At the r²SCAN+rVV10 level, an isolated slab with 8 metal-atom layers built from bulk P42/nmc ZrO2 in the (112) orientation (indexing cell: 3.6 × 3.6 × 5.2 Å, supercell: 1×2, surfaces: bare) (remark: not checked against measurements; it may have no barrier to the lower form; only metastable) shows a cation sublattice layer spacing L1–L2 (L1 at the face with the higher vacuum level E_vac) of 1.590 Å, a cation sublattice layer spacing L2–L3 (L1 at the face with the higher vacuum level E_vac) of 1.933 Å, a cation sublattice layer spacing L3–L4 (L1 at the face with the higher vacuum level E_vac) of 1.766 Å, a cation sublattice layer spacing L4–L5 (L1 at the face with the higher vacuum level E_vac) of 1.878 Å, a cation sublattice layer spacing L5–L6 (L1 at the face with the higher vacuum level E_vac) of 1.727 Å and a cation sublattice layer spacing L6–L7 (L1 at the face with the higher vacuum level E_vac) of 2.058 Å.

At the r²SCAN+rVV10 level, a free-standing (001) film of 2 cation layers cut from β (C2/m) Ga2O3 (indexed on a 12.2 × 3.0 × 5.8 Å cell, bare) (remark: not checked against measurements; the film left that phase as it relaxed, and what it became depends on the search) shows a separation of cation layers 1 and 2 (layer 1 outermost, mean of the two faces) of 2.972 Å.